Simulation summary

We ran ωB97M-V//ωB97X-D3(BJ) on the gas-phase ion-pair formation e⁻ + BH3(SMe2) → BH2(SMe2)⁺ + H⁻ + e⁻ (remark: not checked against measurements) and found that its thermochemical threshold at 0 K is 9.08 eV.
We ran PBEsol + Landauer transport on Mn at the (10-13)[1-210] symmetric tilt grain boundary in hcp Ru (substituted for Ru, areal solute concentration 2.25 atoms/nm²) (remark: the same calculation in r2SCAN missed its lab check on pure metals' clean boundaries; the functionals differ widely on the added resistance; what a magnetic solute adds depends strongly on the functional; may not be converged) and found that its added area-specific resistance vs. the undoped boundary is 0.039 fΩ m², its resistance-area product is 0.359 fΩ m², its mean probability of electron backscattering at the interface is 38.6 % and its ballistic Landauer conductance per unit area is 1.073 ×10¹⁵ S/m².
We ran r2SCAN+rVV10 on a cluster of 6 Zn atoms on the bare monoclinic HfO₂(-111) surface (lowest total energy among the structures sampled, no cluster-surface reaction) (remark: this method missed its lab check) and found that its Eb/n relative to isolated adatoms (positive = attractive) is 0.34 eV, its reaction energy for cluster(N) → cluster(N−1) + isolated adatom, all adsorbed is 0.60 eV, its energy per metal atom referenced to the bulk phase of the metal is 0.81 eV, its energy released per atom on forming the adsorbed cluster from free gas-phase atoms (positive if exothermic) is 0.88 eV, its energy to split into supported clusters of 4 and 2 atoms is 0.93 eV and its energy to split into supported clusters of 3 and 3 atoms is 0.59 eV.
When P incorporated on the O sublattice in α-quartz SiO₂ [P3₂21, no. 154] (charge -1, atom: P with 2 Si at 2.09 to 2.10 Å, part of the defect) is calculated with DFT-r2SCAN, the ground-state q_Bader(P) is -1.73 e.
When an O atom (neighbours Zn at 1.87 Å (which has 4 O), Zn at 1.97 Å (5 O), In at 2.04 Å (6 O)) in amorphous InGaZnO₄ (defect-free, melt-quenched sample 7, broadened by 1 eV, energy scale aligned to the experimental peak of ZnO) is calculated with LAK with a full core hole on r2SCAN geometries (remark: not checked against measurements; a learned potential made the glass), the O K-edge absorption intensity at the top of peak 1 of 4 (as a cross section) is 0.72 Mb, the absolute height of the 2nd of 4 peaks in the oxygen K-edge absorption spectrum is 0.84 Mb, the O K-edge XAS peak height (absolute cross section, 3rd of 4 peaks) is 0.86 Mb and the O K-edge absorption cross section at the 4th of 4 peaks is 0.41 Mb.
When the etch step (*Si)2SiF2 + HCl(g) → (*Si)SiClF2 + *SiH (HCl breaking the Si-Si back bond; once the site has reacted with 1 F2) on F-Si(100) surface (2×1, 1 F on each dimer atom) (1.18 nm² surface cell) is calculated with transition-state theory on HSE06-D3(BJ)//r2SCAN+rVV10 with a CCSD(T) cluster correction (remark: r2SCAN+rVV10 missed its lab check on barriers), the base-10 logarithm of the reaction rate in s⁻¹ per unoccupied site, starting from the gaseous reactant at 1 Torr and 25 °C is -29.7, the base-10 logarithm of the reaction rate in s⁻¹ per unoccupied site, starting from the gaseous reactant at 1 Torr and 250 °C is -15.7, the base-10 logarithm of the reaction rate in s⁻¹ per unoccupied site, starting from the gaseous reactant at 1 Torr and 600 °C is -8.0, the log10 of the forward rate constant (s⁻¹) at 25 °C, starting from the adsorbed reactant is -23.0 and the log10 of the forward rate constant (s⁻¹) at 250 °C, starting from the adsorbed reactant is -8.1.
When the reaction H2S(g) → S(surface) + H2(g) on Mo(100) + 1.3 S/nm² (adsorbed on the bare surface) (0.79 nm² surface cell) is calculated with RPBE//r2SCAN+rVV10 (remark: r2SCAN+rVV10 missed its lab check; a rebuilt layer, which a real surface needn't reach; r2SCAN+rVV10's magnetism here may be an artefact), the average ΔE of reaction over the coverage range from zero to the present coverage is -2.90 eV.
We ran DD-r2SCAN on a Ga vacancy in beta-Ga₂O₃ (Ga site with 4 O ligands, mean bond length 1.84 Å, net spin moment 1 μB when the charge is 0 and 2 μB when it is -1, metastable geometry at charge 0) (remark: one charge is never the lowest (negative U); may be a broken-symmetry spin state; the host also self-traps holes; such barriers missed their lab check, and real ones can be far lower) and found that its activation barrier for capture of a hole at charge -1, Marcus model is 0.04 eV.
We ran LC-ωPBE on an N dangling bond (backed by three Ga) near the interface of SiO₂ on GaN(1-100) (0.8 Å into the GaN from interface 1, total charge 0, reaction: N• + H2 → N-H + H) (remark: one path at one site in one model; the products have a lower arrangement; not checked against measurements) and found that its ETS − EFS is 0.71 eV and its energy of the final state relative to the initial state is -0.56 eV.
We ran RPBE at r2SCAN's lattice on Ti on Si's site next to interstitial O in 4H-SiC [P63mc] (4H polytype, charge 0, Cs symmetry, local vibrational mode: the highest of 2, an asymmetric C-O-Si stretch) (remark: the structure may be metastable in r2SCAN) and found that its harm. freq. is 1202 1/cm.
We ran rev-vdW-DF2//r2SCAN+rVV10 on the reaction O-H* + SiMe3(NMe2) → O-SiMe3* + HNMe2 (SiMe3(NMe2) = (dimethylamino)trimethylsilane) on hydroxylated m-ZrO₂(-111) surface (4.5 bridging OH/nm²) (1.33 nm² supercell) (remark: r2SCAN+rVV10 missed its lab check on barriers; includes a rearrangement of the surface) and found that its barrier height measured from the adsorbed state is 0.77 eV.
We ran DFT-HSE06 on interstitial Ni in α-Al₂O₃ [R-3c, no. 167] (global-minimum configuration found for each charge state) (remark: the supercell may bias an open shell's anisotropy; not checked against measurements) and found that its formation energy change ΔE_form at the VBM for defect charge +2 and a -1.5% hydrostatic change in cell volume is 279 meV, its formation energy change ΔE_form at the VBM for defect charge +2 and a +1.5% hydrostatic change in cell volume is -270 meV, its change in defect formation energy at -2% biaxial strain in the (001) plane for charge state +2, with the Fermi level at the VBM is 411 meV, its change in defect formation energy at +2% biaxial strain in the (001) plane for charge state +2, with the Fermi level at the VBM is 65 meV, its formation enthalpy change of the defect in charge state +2 with uniaxial loading along [100] to -1% strain, preferred orientation, Fermi energy at the valence-band edge is 72 meV and its formation enthalpy change of the defect in charge state +2 with uniaxial loading along [100] to +1% strain, preferred orientation, Fermi energy at the valence-band edge is 11 meV.
When the removal of one surface atom as AlF3(g) on initially bare AlN(10-10), after adsorbing 8.6 F per nm² (0.93 nm² cell) is calculated with rev-vdW-DF2//r2SCAN+rVV10 (remark: not checked against measurements; a rebuilt layer, which a real surface needn't reach; an upper bound), the energy required for removal at the least strongly held site found, any ligands being taken from the surface is 6.38 eV.
We ran PBE0-D3(BJ)//ωB97X-D3(BJ) on F-atom loss on electron ionization of gaseous CH₂FBr (products: CH₂Br⁺ + F + 2 e⁻) and found that its thermochemical threshold at 0 K is 13.28 eV.
We ran DFT-r2SCAN on Ca migration by the interstitial mechanism in beta-Si3N4 [P63/m] (path: the lowest for long-range travel along one line, charge +2) (remark: not checked against measurements) and found that its lowest principal component of the activation elastic dipole tensor, transition state minus the orientation average of the ground state (positive if the crystal expands) is -0.3 eV, its intermediate principal value of the saddle-point elastic dipole tensor relative to the orientation-averaged ground state (positive = expansive) is 1.2 eV and its largest principal value of the saddle-point elastic dipole tensor relative to the orientationally averaged ground-state dipole tensor (positive for lattice expansion) is 1.2 eV.
When the reaction MoCl5 → MoCl4* + Cl* at a full inhibitor layer of bis(dimethylamino)dimethylsilane (bound by SiMe2(NMe2)2 + H* → SiC4H12N* + C2H7N; 2.0 per nm²) on amorphous TiO₂ surface bearing 4.1 OH groups per nm² (1.46 nm² supercell, gas pressure 10 Pa) is calculated with transition-state theory on rev-vdW-DF2//r2SCAN+rVV10 (remark: not checked against measurements; in the adsorbed product the ligand only bridges to the surface; one patch of a glass that a learned potential made; the adsorbed precursor is ionized, so this holds only at about one per cell; the product can fall back, so it assumes a further step that takes 1 s; with estimated vibrations), the log10(net TOF / s⁻¹) at 250 °C, without competing reactions is -9.5, the log10(net TOF / s⁻¹) at 400 °C, without competing reactions is -10.5 and the log10(net TOF / s⁻¹) at 550 °C, without competing reactions is -11.1.
We ran ωB97M-V/SMD//B3LYP-D4 on the third transition state in the aqueous cleavage of the Si-Si bond of Si(OH)3-SiH3 (a cluster model of silicon) by water (helped by F⁻) (3 further explicit waters, etchant at 1 mol/L, associative path; at this point: 3 H transfers) and found that its IAO charge on the central Si atom is 1.92 e and its IAO-derived partial atomic charge on the Si being displaced is -0.09 e.
We ran r2SCAN+rVV10 on a parallel bilayer of MoSe2 sliding from AbA BcB to AbA CaC stacking (at +2% biaxial strain, sites lettered from the bottom, anions in capitals) (remark: not checked against measurements) and found that its line energy of a shear domain wall in the Frenkel-Kontorova model is 0.842 eV/nm, its Frenkel-Kontorova tensile soliton energy is 1.366 eV/nm and its width of a tensile domain wall in the Frenkel–Kontorova model is 6.05 nm.
We ran ωB97M-V/SMD//B3LYP-D4 on aqueous-phase Si–O bond scission in the SiO₂ model cluster Si(OH)₃-OSi(OH)₃ by H2O with the assistance of ethylenediamine (EDA) (microsolvated by 3 extra waters, 1 mol/L etchant, associative route, not the most favorable path found) (remark: this method missed its lab check) and found that its ΔG‡ at 25 °C (maximum rise in G from the reactants or any prior minimum) is 40.2 kJ/mol.
When the reaction Ni(tmeda)Cl2* → Ni(CH3N(CH2)CH2CH2N(CH3)CH3)Cl2* + H* on Ni/Si-terminated NiSi(111) (tmeda: tetramethylethylenediamine) is calculated with rev-vdW-DF2 (remark: this method puts whole depositions too far uphill), the ΔE_rxn (species adsorbed separately) is -1.69 eV.
We ran scalar-relativistic PBE0 on an isolated pair of neutral Cu and Rb atoms (lowest electronic state found, relative to the separate atoms) (remark: not checked against measurements) and found that its E_int at R = 0.6 Å is 966.7 eV, its E_int at R = 0.7 Å is 547.7 eV, its E_int at R = 0.8 Å is 308.6 eV, its E_int at R = 0.9 Å is 182.0 eV, its E_int at R = 1 Å is 111.9 eV and its E_int at R = 1.1 Å is 70.78 eV.
We ran PBE0-D3(BJ)/SMD//B3LYP-D4 with 12 explicit outer waters on [Bi(NH₃)₅(H₂O)₃]³⁺(aq) + NH₃(aq) ⇌ [Bi(NH₃)₆(H₂O)₂]³⁺(aq) + H₂O (remark: the same calculation in ωB97M-V/SMD missed its lab check; the method's mean absolute error on like measurements is 2.2 log units) and found that its log stability constant (log₁₀ K) at 25 °C is 1.4.
We ran r2SCAN+rVV10 on BMe3 adsorbed on bare C54-TiSi2(001) (not dissociated, surface concentration 0.64E14 cm-2) (remark: not checked against measurements; the thin slab distorts; the surface is metastable, as it has a lower form; a bond of the surface opens) and found that its Ead (negative values indicate attraction to the surface) is -1.05 eV.
We ran RPBE//rev-vdW-DF2 on the reaction HN(CH3)2* → CH3NHCH2* + H* on Rh(111) and found that its activation energy from the adsorbed reactant is 0.87 eV and its Ea,app (from the gas-phase reactant) is 0.45 eV.